Computed values

r2SCAN gives an added chlorine atom in amorphous TiSi (ensemble average over cells) (remark: not checked against measurements; one hop may have a higher saddle; a saddle's energy may be too low, if the glass itself settled; an unconverged hop may be higher; a learned potential made the glass) a ZPE correction to the permeation activation energy, relative to gaseous Cl2 of 0.02 eV. r2SCAN gives an added chlorine atom in amorphous Ta4N (ensemble average over cells) (remark: not checked against measurements; a learned potential made the glass) a ZPE correction to the permeation activation energy, relative to gaseous Cl2 of 0.03 eV.